Simulation summary

When TiBe2 (Fd-3m) is calculated with r²SCAN, the site magnetic moment (max.) is 0.88 Bohr magnetons, the volume magnetization μ0M is 0.44 T, the abs(P(EF)) is 43 % and the energy advantage of parallel spin alignment over the best alternative arrangement is 74 meV per magnetic atom.
We ran PBEsol on MoTe₄Ti₄ (I4/m, tetragonal) and found that its density is 7.19 g/cc and its electronic DOS g(EF) is 0.63 per eV per atom.
When HgInMg (I4mm, tetragonal) is calculated with r2SCAN, for the best-conducting or the mean polarisation, the Epl of the lowest plasmon mode (best-conducting or average polarization) is 10.26 eV.
When BiClTe (Pnma, orthorhombic) is calculated with r2SCAN+rVV10, the total magnetic moment per atom is 0.0 μB/atom.